ωB97X-D3(BJ) run on gaseous BMe2(OSiH3)⁺, doublet, cation of: dimethyl(siloxy)borane finished: Hirshfeld charge on the B atom = 0.35 e, least positive Hirshfeld charge on one methyl ligand = 0.21 e, most positive Hirshfeld charge on one methyl ligand = 0.25 e, Hirshfeld charge on the siloxo ligand = 0.19 e, Hirshfeld spin population on the B atom = 0.14, lowest Hirshfeld spin population on one methyl ligand = 0.29
r2SCAN+rVV10 run on wurtzite-phase Al0.67Sc0.33N(0001) layer between two tungsten (110) contacts held at the same potential, 6 cation planes thick, ordered alloy with zigzag chains of the rarer cation, bcc W strained to fit the film, abrupt single-domain model, at the interface that the polarization points away from (remark: not checked against measurements) finished: distance from the film's outermost cations to the electrode's first plane = 2.57 Å, buckling of the electrode's first plane = 0.25 Å, Bader charge of the nearer half of the electrode = 3.36 e/nm², mean Bader charge of the film's outermost N = -2.00 e, greatest height of the film's N beyond its outermost cations = 0.91 Å
r2SCAN+rVV10 run on monoclinic (P21/c) Hf0.5Zr0.5O2 with Ce on 6.25% of the cation sites, clamped to the polar phase's (001) plane at 0% biaxial strain, in its own lowest orientation, one quasi-random Hf15Zr15Ce2O64 cell finished: effective coordination number of Ce = 6.7, mean bond length of Ce = 2.248 Å, effective coordination number of Hf = 6.7, mean bond length of Hf = 2.129 Å, effective coordination number of Zr = 6.7, mean bond length of Zr = 2.143 Å
r2SCAN+rVV10 run on (111) surface of copper carrying 1.1 Br per nm² on the terrace, etch step *Cu + *Br → CuBr(g) (the Cu is an adatom, and takes Br from the terrace), 0.88 nm² cell finished: Cu-Br distance at the transition state (a bond that the reaction forms) = 3.12 Å, Cu-Br distance at the transition state (a bond that the reaction breaks, shorter of two) = 2.52 Å, Cu-Br distance at the transition state (a bond that the reaction breaks, longer of two) = 2.52 Å, lower bound on the transition state's imaginary frequency = 29 cm-1